[PBEsol] MgLa2Cu4Si3 (C222), zinc on the silicon site (5-fold site), 1 in 9: ΔE_sub = 1.16 eV
[r²SCAN] InAlAs2 (P3m1), Mg substituting for Al, 1 in 9: ΔE_sub = 0.38 eV
[HSE06+D3(BJ)] W3ReS7Se (P3m1), Te substituting for S (site 7 of 7), 1 in 21: ΔE_sub = 1.56 eV
[r²SCAN] B2 PdAl (Pm-3m), Ge substituting for Al, 1 in 16: ΔE_sub = 1.68 eV
[MACE-MPA-0 (machine-learned potential)] Sc2Zr3Zn2 (R3m), gold on the zinc site (next to 4 Sc, 3 Zn and 4 Zr), 1 in 8: ΔE_sub = -0.71 eV
[LDA] V5RuGa2 (P-4m2), iron on the vanadium site (site 1 of 2), 1 in 20 (remark: doubtful: it includes the strain energy of another functional's geometry): ΔE_sub = -0.07 eV
[LDA] chalcopyrite CuAlSe2 (I-42d), Sn substituting for Cu, 1 in 10 (remark: doubtful: it includes the strain energy of another functional's geometry): ΔE_sub = 2.42 eV
[PBEsol] Sc4TiN4 (I4/m), lanthanum on the scandium site, 1 in 16: ΔE_sub = 2.97 eV